Computed values

## a-Ga-Zn-O (cation ratio Ga:Zn = 5:1), O atom (bonded to 3 Ga; 2.45 Å from the defect) at an O vacancy with one H 4.0 Å away (charge +1; as H on metal; the missing O was bonded to 3 Ga; the metals nearest to the vacant site are Ga at 1.7 Å, Ga at 2.1 Å, Ga at 2.4 Å, Ga at 3.0 Å and Ga at 3.4 Å)
r²SCAN results
remark: such values missed their lab check; a learned potential made the glass; includes a lasting rearrangement of the glass
¹⁷O QCC (C_Q): 4.98 MHz
asymmetry parameter of the nuclear quadrupole interaction: 0.23